When NbCoCu [Imma] is calculated with r2SCAN, the magnetic moment is 0.74 μB per atom.
We ran PBE+U on RbGeVO4 [Pna21, No. 33] and found that its magnetic moment is 0.29 μB per atom.
We ran PBEsol on TbCo2Ni3 [Cmmm] and found that its magnetic moment is 1.61 μB per atom.
We ran r2SCAN on La2FeAlO6 [P4/mmm, No. 123] (remark: doubtful) and found that its magnetic moment is 0.47 μB per atom.
We ran PBE+U on O3-NaCrO2 [R-3m, No. 166] ([1-100] axis strained uniaxially by -3%) (remark: not the ground state) and found that its magnetic moment is 0.75 μB per atom.
We ran LAK on IrRu2Co [P-6m2, No. 187] (remark: doubtful) and found that its magnetic moment is 0.47 μB per atom.
We ran WC on Co3NiB2 [Fmm2, No. 42] ([010] axis strained uniaxially by +1.5%) and found that its magnetic moment is 0.44 μB per atom.
When MnFe5 [P-3m1, No. 164] (ε_biax = -0.75% in the (0001) plane) is calculated with LDA, the magnetic moment is 1.78 μB per atom.